First-principles data

Calculations on K3BN2 in P42/mnm with HSE06 hybrid DFT yield a calculated electronic band gap of 2.47 eV. With HSE06 hybrid DFT, we obtain for SrThO3 in No. 62 a calculated electronic band gap of 5.49 eV.